DFT results

r2SCAN gives Mg4PdZn3 [P4/mmm] an interband imaginary permittivity ε″ at 0.5 eV of 78, an interband imaginary permittivity ε″ at 0.75 eV of 109, an interband imaginary permittivity ε″ at 1 eV of 74, an interband imaginary permittivity ε″ at 1.25 eV of 40, an interband imaginary permittivity ε″ at 1.5 eV of 27 and an interband imaginary permittivity ε″ at 2 eV of 13. r2SCAN predicts that pyrite-type IrTe2 has a DOS at E_F of 0.78 per eV per atom. r²SCAN+rVV10 gives P2Te [C2/m] a shear modulus of 15.3 GPa, an elastic modulus (E) of 39.5 GPa, a Poisson's ratio of 0.29, a D_calc of 4.39 g cm⁻³, an incompressibility K of 24.7 GPa and a universal anisotropy index A^U of 5.7. HSE06 predicts that Cu2 F9 Rb3 Zn1 [P-3m1] has a theoretical direct gap E_g^dir of 3.22 eV.